At the ωB97M-V//ωB97X-D3(BJ) level, the gas-phase dissociation TiF2(NMe2)2⁺ → TiF2(NMe2) + NMe2⁺ (remark: not checked against measurements; a ground state's spin is unsure; the ion is taken intact, though it has a lower isomer) shows an E_diss at 0 K of 4.13 eV.

According to r²SCAN, an added Sn atom in a-Ta75Si25 (largest interstitial voids as initial sites, relaxed, arithmetic mean over sites) (remark: a learned potential made the glass) has a Bader partial charge of tin at the transition state of the lowest-activation-energy hop of -0.53 e, a Bader volume of Sn at the transition state of the easiest hop of 20.1 Å³, a magnetic moment of Sn at the saddle point of the jump with the lowest migration barrier of 0.0 μB and a closest-atom distance from Sn at the transition state of the lowest-barrier diffusion hop of 2.60 Å.

According to TASK, a •N≡Ga3 center near the interface of SiO2 on GaN(1-100) (GaN side of interface 1, d = 1.0 Å) (remark: one site in one model; the same calculation in HSE06 failed its lab check on Si and SiC) has a thermodynamic charge transition level ε(0/-1) referenced to the GaN valence band maximum of 0.87 eV.

At the rev-vdW-DF2 on r2SCAN+rVV10 geometries level, one He atom in InGaZnO4 (amorphous) (remark: not checked against measurements; a learned potential made the glass; in some cells the energy may include a settling of the glass) shows a permeation energy barrier ΔE_perm (top of the easiest pathway through the glass, with the free gas as zero), median value for 5 cells of 1.75 eV and a diffusion energy barrier ΔE_diff (top of the easiest pathway through the glass, with the lowest-energy site as zero), median value for 5 cells of 1.58 eV.

According to ωB97M-V//ωB97X-D3(BJ), the gas-phase dissociation ZnCl(Me-amd) → ZnCl + Me-amd (Me-amd: N,N'-dimethylacetamidinato) (remark: not checked against measurements) has a bond strength (BDE, 0 K) of 3.70 eV.

At the GGA-PBEsol level, a single Ti atom adsorbed on clean TaC(100) (not reacted with the substrate) (remark: the same calculation in r2SCAN+rVV10 missed its lab check) shows an energy released on adsorbing a free atom from vacuum (positive if exothermic) of 4.33 eV.

At the rev-vdW-DF2 level, HCl on an initially clean (100) surface of TiC (coverage 0.82 per nm², reacted: split into Cl (on Ti) and H (on C), 1 Cl-H bond opened) (remark: the same calculation in r2SCAN+rVV10 missed its lab check) shows a reactive adsorption energy E_ads vs. gas-phase adsorbate (more negative = stronger binding) of -1.47 eV.

According to LDA on r2SCAN+rVV10 geometries, a free-standing wurtzite (P6_3mc) GaN(0001) slab with 5 cation layers (before adsorption) (remark: not checked against measurements; unsure, as the film's gap is nearly or fully closed in r2SCAN+rVV10; it may have no barrier to the lower form; only metastable) has a vacuum level of the positively polarized surface relative to the negatively polarized surface of -2.51 eV.